compound, system, theory, remark, quadrupole coupling C_Q of ²H [MHz], field-gradient asymmetry η
amorphous In-Ga-Zn-O (In:Ga:Zn = 2:1:1), "H atom (neighbours In at 1.74 Å (which has 4 O); nearest O at 2.55 and 2.84 Å) at an O vacancy with one H 2.1 Å away (charge -1; as H on metal; the missing O was bonded to 2 In and 1 Ga; the metals nearest to the vacant site are Ga at 1.5 Å, In at 1.7 Å, In at 2.3 Å, Ga at 3.8 Å and In at 3.9 Å)", LAK on r2SCAN geometries, "such values missed their lab check, which had only other elements; a learned potential made the glass; metals trap two of the electrons, and in HSE06 such forms are almost never as stable as charge +1", 0.059, 0.10